Simulation summary

r²SCAN on HSE06 geometries predicts that the complex formed by Lu on the Hf site and In on the Hf site in monoclinic hafnium(IV) oxide (charge -1, spin 1/2, about C1 symmetry, nucleus: Lu with 7 O at 2.15 to 2.30 Å, part of the defect, 2.23 Å from the atom with the most spin) (remark: this charge is never the stable one) has a net spin on the atom (in its Voronoi cell) of 0.008 electrons.